Simulation summary

Within r²SCAN, LaRuSi (P4/nmm) is found to have an energy to precipitate solid elemental La of 0.36 eV per La atom.
Within r²SCAN, La2Ru (Pnma) is found to have an energy to precipitate solid elemental La of 0.47 eV per La atom.